Computed values

Hf at the Σ13 (320)[001] symmetric tilt grain boundary in fcc Cu, substituting for Cu 1.3 Å from the boundary plane, one solute atom per 0.69 nm² by DFT (r2SCAN) (remark: this method missed its lab check) => energy of the segregated solute minus that of the solute on a substitutional site in bulk Cu -0.25 eV